Calculated properties

* a-In-Ga-O (In:Ga = 1:2) containing an H_i defect, 180-atom supercell, sample 4: DD-PBE0 + transition-state theory with r²SCAN prefactors (remark: a learned potential made the glass; the activation energy is too high, to judge by measurements) log10 of the pre-exponential factor of the diffusion coefficient in cm²/s, q = +1, from 100 to 400 °C -1.4
* H interstitial in amorphous In-Ga-Zn-O (In:Ga:Zn = 1:2:1), 171-atom supercell, sample 5: HISS + transition-state theory with r²SCAN prefactors (remark: a learned potential made the glass; the activation energy is too high, to judge by measurements; the highest saddle's energy is only estimated) log10 of the pre-exponential factor of the diffusion coefficient in cm²/s, q = +1, from 100 to 400 °C -1.4
* O-site vacancy in a low-density amorphous InGaZnO4 model (4.75 g/cm³), 168-atom supercell, sample 5: DD-PBE0 + transition-state theory with r²SCAN prefactors (remark: a learned potential made the glass; not checked against measurements; corrected for the glass's own relaxation) log10 of the pre-exponential factor of the diffusion coefficient in cm²/s, q = +2, from 100 to 400 °C -1.4